monoclinic Ba2PdPH (P2_1/m) by PBEsol -> lowest zone-centre optic mode frequency (negative when imaginary) 54.52 cm^-1
rhombohedral ordered Sn0.4Ge0.6Se0.2Te0.8 (R3m) by PBEsol -> lowest zone-centre optic mode frequency (negative when imaginary) 38.41 cm^-1
tetragonal BaCo6As4 (I4/mmm) by r2SCAN -> lowest zone-centre optic mode frequency (negative when imaginary) 75.48 cm^-1
Mg2GeO4 (Pbam) by PBEsol -> lowest zone-centre optic mode frequency (negative when imaginary) 107.5 cm^-1
Hf4Zr2CN5 (C2/m) by PBEsol -> lowest zone-centre optic mode frequency (negative when imaginary) 110.6 cm^-1
orthorhombic AgPbI3 (Cmc2_1) by PET-OMAD-S+D3(BJ) (machine-learned potential) -> lowest zone-centre optic mode frequency (negative when imaginary) 14.15 cm^-1
Zn5S2SeTe2 (I-4m2) by MACE-MPA-0 (machine-learned potential) -> lowest zone-centre optic mode frequency (negative when imaginary) 36.33 cm^-1
orthorhombic Au3Ag4 (Immm) by EAM (force field) -> lowest zone-centre optic mode frequency (negative when imaginary) 34.82 cm^-1
tetragonal Pt3AuZn4 (P4/mmm) by PBEsol -> lowest zone-centre optic mode frequency (negative when imaginary) 44.46 cm^-1
rhombohedral In5N3As2 (R-3m) by PBEsol -> lowest zone-centre optic mode frequency (negative when imaginary) 46.92 cm^-1
tetragonal MnFe2Co3 (P4/mmm) by MEAM (force field) -> lowest zone-centre optic mode frequency (negative when imaginary) 145.8 cm^-1
LiTaO2 (P63/mmc) by SevenNet-0 (machine-learned potential) -> lowest zone-centre optic mode frequency (negative when imaginary) 43.34 cm^-1
Zr4N5 (I4/m) by MACE-MPA-0 (machine-learned potential) -> lowest zone-centre optic mode frequency (negative when imaginary) 99.65 cm^-1
hexagonal Mn5Rh (P-62m) by PBEsol -> lowest zone-centre optic mode frequency (negative when imaginary) 178.8 cm^-1
Zr4CuGa (P4/mcc) by PBEsol -> lowest zone-centre optic mode frequency (negative when imaginary) 92.25 cm^-1
rhombohedral CoPtNiSi3 (R3m) by PET-OMat-S (machine-learned potential) -> lowest zone-centre optic mode frequency (negative when imaginary) 90.85 cm^-1
orthorhombic HfSn2GeO8 (Immm) by SevenNet-0 (machine-learned potential) -> lowest zone-centre optic mode frequency (negative when imaginary) 93.35 cm^-1
orthorhombic AgCuF3 (Pnma) by PBEsol -> lowest zone-centre optic mode frequency (negative when imaginary) 48.12 cm^-1
Ba4PoI4 (C2/m) by PBEsol -> lowest zone-centre optic mode frequency (negative when imaginary) 31.45 cm^-1
Pd6Cu2Ge (P-62m) by MACE-MPA-0 (machine-learned potential) -> lowest zone-centre optic mode frequency (negative when imaginary) 70.80 cm^-1
La5As4S (I4/mmm) by PET-OMat-S (machine-learned potential) -> lowest zone-centre optic mode frequency (negative when imaginary) 42.53 cm^-1
monoclinic ordered In0.5Al0.5S (C2) by PET-OMat-S (machine-learned potential) (remark: doubtful: it relaxed to a cell whose proportions differ from the given one's by over 8%) -> lowest zone-centre optic mode frequency (negative when imaginary) 24.38 cm^-1
tetragonal Nb8W (I4/mmm) by PBEsol -> lowest zone-centre optic mode frequency (negative when imaginary) 106.8 cm^-1
tetragonal Au6AgIn2 (P4_2/mnm) by PBEsol -> lowest zone-centre optic mode frequency (negative when imaginary) 37.38 cm^-1